DFT results

## YZnF<sub>6</sub> in Fm-3m
DFT-r2SCAN results
reflectance at 450 nm: 7 %
reflectance at 550 nm: 1 %
reflectance at 633 nm: 1 %
reflectance at 650 nm: 2 %

## Ru<sub>2</sub>AlB<sub>2</sub> in I4/mmm
DFT-r2SCAN results
reflectance at 450 nm: 45 %
reflectance at 550 nm: 40 %
reflectance at 633 nm: 33 %
reflectance at 650 nm: 31 %